Simulation summary

Compound & Case & Functional & Remark & Result \\
\hline
the gas-phase dissociation SiH3(OSiMe3) → SiH2(OSiMe3) + H & - & ωB97M-V//ωB97X-D3(BJ) & not checked against measurements & bond dissociation energy at 0 K 3.96 eV \\
amorphous SiO2 surface with an OH density of 4.1 nm⁻² & reaction O-H* + Hf(MeCp)2Me(OMe) → O-Hf(MeCp)2Me* + MeOH (Hf(MeCp)2Me(OMe) = methoxo(methyl)bis(methylcyclopentadienyl)hafnium) at a full inhibitor layer of trimethoxy(propyl)silane (bound by Si(nPr)(OMe)3 + H* → SiC5H13O2* + CH4O; 2.8 per nm²), less one molecule per cell,, supercell area 1.45 nm², p_gas = 10 Pa & transition-state theory on HSE06-D3(BJ)//r2SCAN+rVV10 & not checked against measurements; a spectator ligand has slipped on or left its metal; one patch of a glass that a learned potential made; the slab has a lower form; with estimated vibrations & log10 of the net rate per site in s⁻¹, ignoring competing reactions (150 °C) -6.0; log10 of the net rate per site in s⁻¹, ignoring competing reactions (250 °C) -5.8; log10 of the net rate per site in s⁻¹, ignoring competing reactions (350 °C) -5.6 \\